PBEsol run on Y₃N₂ (P3̄m1, #164) finished: mean density of states in a window of roughly ±0.2 eV centred on EF = 0.378 states/eV per atom, polarization-averaged intraband plasma energy = 3.297 eV, intraband plasma frequency ωp (E ∥ ab) = 3.907 eV, Drude ħω_p (c-axis component) = 1.447 eV, orientation-averaged ρλ product = 23.05 10⁻¹⁶ Ω m², ρ0λ within the basal plane = 16.40 10⁻¹⁶ Ω m²
r2SCAN+rVV10 run on TiTaWMo (Pm, #6) finished: mean density of states in a window of roughly ±0.2 eV centred on EF = 0.950 states/eV per atom, Fermi velocity averaged over the Fermi surface = 4.141 10⁵ m/s
PBEsol+SOC run on MoRu₂Co (P4/mmm, #123), at the lattice parameters of TaRu₂Co finished: mean density of states in a window of roughly ±0.2 eV centred on EF = 0.936 states/eV per atom, largest single-site spin moment (m_max) = 0.002 Bohr magnetons
optB88-vdW run on ordered Hf₁.₅Ti₀.₅CGe (P3m1, #156) (remark: doubtful) finished: mean density of states in a window of roughly ±0.2 eV centred on EF = 0.379 states/eV per atom
BLYP run on TaMo₂N₃ (Amm2, #38), at the lattice parameters of TaNb₂N₃ finished: mean density of states in a window of roughly ±0.2 eV centred on EF = 0.554 states/eV per atom
OFR2 run on MnCoRhSn (Pmmm, #47) finished: mean density of states in a window of roughly ±0.2 eV centred on EF = 0.384 states/eV per atom, Fermi velocity averaged over the Fermi surface = 3.431 10⁵ m/s, spin polarization around the Fermi energy = 56.86 %, largest single-site spin moment (m_max) = 3.589 Bohr magnetons
HSE06 run on PtAu (P4/nmm) finished: mean density of states in a window of roughly ±0.2 eV centred on EF = 0.530 states/eV per atom, Fermi velocity averaged over the Fermi surface = 6.754 10⁵ m/s
r2SCAN run on PtCu3 (Pm-3m), at 3 GPa finished: mean density of states in a window of roughly ±0.2 eV centred on EF = 0.449 states/eV per atom
LAK run on ScPdPtZn (F4̄3m, #216) finished: mean density of states in a window of roughly ±0.2 eV centred on EF = 0.481 states/eV per atom, Fermi velocity averaged over the Fermi surface = 6.260 10⁵ m/s
AM05 run on Y₃InN (Pm3̄m, #221), (001) biaxial strain, ε = +0.75% finished: mean density of states in a window of roughly ±0.2 eV centred on EF = 0.386 states/eV per atom, E_strain = 1.582 meV/atom, mean in-plane stress σ∥ (positive = tensile) = 1.506 GPa
PBEsol run on RbMoTeO6 (P312), -0.5% uniaxial strain along [0001] finished: mean density of states in a window of roughly ±0.2 eV centred on EF = 0.193 states/eV per atom, E_strain = 0.041 meV/atom, σ_uniaxial (tensile > 0) = -0.162 GPa
r2SCAN+D3(BJ) run on V₃S₅Se (P3m1, #156) finished: mean density of states in a window of roughly ±0.2 eV centred on EF = 0.255 states/eV per atom, spin polarization around the Fermi energy = -69.58 %, largest single-site spin moment (m_max) = 0.960 Bohr magnetons